Calculations on an N vacancy near the interface of pseudomorphic Al0.25Ga0.75N on GaN(0001) (4.2 Å into the GaN from interface 1, the Ga face, (0001), of GaN against Al0.25Ga0.75N, total charge +2, reaction: H in the N vacancy → the vacancy + H on a nearby anion) with HSE06 (remark: one path at one site in one model; the products have a lower arrangement; not checked against measurements) yield a reverse energy barrier of 0.91 eV and an energy of the final state relative to the initial state of 1.49 eV.